Simulation summary

orthorhombic Pd2LaBa in No. 59
functional: r2SCAN+rVV10
magnetic moment per atom: 0.0 μB per atom

cubic Nb3Sb2Te5 in No. 224
functional: r2SCAN+rVV10
magnetic moment per atom: 0.0 μB per atom

monoclinic Ti4Pb5O13 in No. 5
functional: r2SCAN+rVV10
magnetic moment per atom: 0.0 μB per atom

Ag2W2O7 in Fd-3m
functional: r2SCAN+U
magnetic moment per atom: 0.0 μB per atom

Cu2MgTiTe4 in P-42m
functional: r2SCAN+rVV10
magnetic moment per atom: 0.0 μB per atom

tetragonal MgTe2O5 in No. 133
functional: r²SCAN
magnetic moment per atom: 0.0 μB per atom

Ni6CdZnB4 in C2/m
functional: r²SCAN
magnetic moment per atom: 0.0 μB per atom

tetragonal AlGaCu2S4 in No. 82
functional: r²SCAN
magnetic moment per atom: 0.0 μB per atom

cubic In4ZnCdSe4S4 in No. 216
functional: r²SCAN
magnetic moment per atom: 0.0 μB per atom

trigonal ScZn2KSe4 in No. 164
functional: HSE06
magnetic moment per atom: 0.0 μB per atom

triclinic Hf20KHTe8 in No. 1
functional: r2SCAN+rVV10
magnetic moment per atom: 0.0 μB per atom

tetragonal Sr8SiTe5Br2 in No. 139
functional: r2SCAN+rVV10
magnetic moment per atom: 0.0 μB per atom

tetragonal Pd2Mo3 in No. 139
functional: r²SCAN
magnetic moment per atom: 0.0 μB per atom

orthorhombic Tc2Mo2NbTaTi in No. 62
functional: r²SCAN
magnetic moment per atom: 0.0 μB per atom

orthorhombic MoPbBa2O6 in No. 36
functional: r²SCAN
magnetic moment per atom: 0.0 μB per atom

monoclinic Pt4Mn in No. 12
functional: r²SCAN
magnetic moment per atom: 0.5 μB per atom